Simulation summary

crystal; system; method; remark; result
(2×1)-O/W(110) with 1/2 ML of O at 3-fold sites; "reaction Hf(NMe2)4 → C8H23HfN4* + H* (by C-H scission, on the surface's metal atoms; Hf(NMe2)4 = tetrakis(dimethylamido)hafnium), 1.13 nm² slab cell, gas phase at 10 Pa"; transition-state theory on rev-vdW-DF2//r2SCAN+rVV10; "this method missed its lab check on sticking probabilities; with estimated vibrations"; "log10(k_−1/s⁻¹) for the reverse step at 250 °C 10.1; lg of the reactive collision probability at the surface at 250 °C 0.0"
clean Mo(110); "reaction MoOF4 → MoOF3* + F* at a full inhibitor layer of aniline (bound by aniline → C6H6N* + ½ H2; 2.6 per nm²), less one molecule per cell,, 1.54 nm² slab cell, gas phase at 10 Pa"; transition-state theory on r2SCAN+rVV10; "not checked against measurements; from a constrained structure, not a true saddle; with estimated vibrations"; "log10(k_−1/s⁻¹) for the reverse step at 400 °C 12.7; lg(rf / s⁻¹) per site, reverse reaction excluded, T = 400 °C 4.2"
bare TiN(100); "reaction [C6H5N]H* + MoCp2H2 → [C6H5N]MoH(C5H5)2* + H2 (MoCp2H2 = bis(cyclopentadienyl)dihydridomolybdenum) at a full inhibitor layer of aniline (bound by aniline → C6H6N* + ½ H2; 4.5 per nm²), less one molecule per cell,, 1.78 nm² cell, gas at 10 Pa"; transition-state theory on rev-vdW-DF2//r2SCAN+rVV10; "not checked against measurements; a higher saddle may lie on the way; a spectator ligand has slipped on or left its metal; an unconfirmed saddle; other bonds change too; with estimated vibrations"; log10(k_−1/s⁻¹) for the reverse step at 250 °C -3.9
bare Ru(0001); "reaction Hf(NMe2)4 → C8H23HfN4* + H* (by C-H scission; Hf(NMe2)4 = tetrakis(dimethylamido)hafnium) at a full inhibitor layer of 3-hexyne (bound by hexyne → C6H9* + ½ H2; 3.2 per nm²), 1.57 nm² cell, gas at 10 Pa"; transition-state theory on r2SCAN+rVV10; "not checked against measurements; a product has no bond to the surface, and might desorb; with estimated vibrations"; log10(k_−1/s⁻¹) for the reverse step at 250 °C 6.8
a-SiO₂ slab with 4.1 surface OH per nm²; "reaction O-H* + Hf(NMe2)4 → O-Hf(NMe2)3* + HNMe2 (Hf(NMe2)4 = tetrakis(dimethylamido)hafnium) at a full inhibitor layer of butyltrihydroxysilane (bound by Si(nBu)(OH)3 + H* → SiC4H11O2* + H2O; 2.8 per nm²), less one molecule per cell,, 1.45 nm² slab cell, gas phase at 10 Pa"; transition-state theory on ωB97M-V//r2SCAN+rVV10; "not checked against measurements; from a constrained structure, not a true saddle; one patch of a glass that a learned potential made; the slab has a lower form; with estimated vibrations"; "log10(k_−1/s⁻¹) for the reverse step at 250 °C 0.3; lg of the reactive collision probability at the surface at 250 °C 0.0"
clean Cu(111); "reaction Hf(MeCp)2Me(OMe) → Hf(MeCp)2(OMe)* + Me* (Hf(MeCp)2Me(OMe) = methoxo(methyl)bis(methylcyclopentadienyl)hafnium) at a full inhibitor layer of 3-hexyne (bound by hexyne → C6H9* + ½ H2; 2.7 per nm²), 1.48 nm² slab cell, gas phase at 10 Pa"; transition-state theory on r2SCAN+rVV10; "not checked against measurements; a product has no bond to the surface, and might desorb; an unconfirmed saddle; the inhibitors move aside, over an unknown barrier; with estimated vibrations"; log10(k_−1/s⁻¹) for the reverse step at 250 °C -2.1
a-Al₂O₃ slab with 7.2 surface OH per nm²; "reaction [C5H7O2]* + Mo(PhEt)2 → [C5H7O2]Mo(PhEt)* + PhEt (Mo(PhEt)2 = bis(ethylbenzene)molybdenum) at a full inhibitor layer of acetylacetone (enol) (bound by Hacac + OH* → C5H7O2* + H2O; 3.6 per nm²), less one molecule per cell,, 1.11 nm² slab cell, gas phase at 10 Pa"; transition-state theory on r2SCAN+rVV10; "not checked against measurements; a lower path may exist; from a constrained structure, not a true saddle; one patch of a glass that a learned potential made; the slab has a lower form; with estimated vibrations"; "log10(k_−1/s⁻¹) for the reverse step at 250 °C -4.1; lg of the reactive collision probability at the surface at 250 °C -28.5"
amorphous Si3N4 with 4.3 NH2 and 4.3 NH per nm²; reaction N-H* + Ru(tmm)(CO)3 → N-Ru(CO)3(tmm·H)* (Ru(tmm)(CO)3 = tricarbonyl(trimethylenemethane)ruthenium), 1.16 nm² cell, gas at 10 Pa; transition-state theory on rev-vdW-DF2//r2SCAN+rVV10; "this method missed its lab check on sticking probabilities; its edge-sharing tetrahedra may be unusually reactive; one patch of a glass that a learned potential made; the reference surface relaxed to a lower form; the saddle may be that of another motion; the slab has a lower form; with estimated vibrations"; log10(k_−1/s⁻¹) for the reverse step at 250 °C 6.7
a-HfO₂ slab with 6.7 surface OH per nm²; "reaction [C2H5S]* + HfCl4 → Cl* + [C2H5S]HfCl3 at a full inhibitor layer of ethanethiol (bound by EtSH + OH* → C2H5S* + H2O; 3.3 per nm²), less one molecule per cell,, 1.19 nm² slab cell, gas phase at 10 Pa"; transition-state theory on HSE06-D3(BJ)//r2SCAN+rVV10; "not checked against measurements; from a constrained structure, not a true saddle; in the adsorbed product the ligand only bridges to the surface; one patch of a glass that a learned potential made; the true top may be higher; with estimated vibrations"; log10(k_−1/s⁻¹) for the reverse step at 250 °C 7.9